Simulation summary

Task: estimate the ωB97X-D3(BJ) result for the reactant complex of the gas-phase ligand exchange ScCp2Cl + AlH3 → ScHCpCl + AlH2Cp (singlet).
Answer: Sc-C distance (bond that the reaction breaks) 2.43 Å, Sc-C Mayer bond order (bond that the reaction breaks) 1.96, Al-H distance (bond that the reaction breaks) 1.66 Å, Al-H Mayer bond order (bond that the reaction breaks) 0.56, Sc-H distance (bond that the reaction forms) 1.98 Å and Sc-H Mayer bond order (bond that the reaction forms) 0.39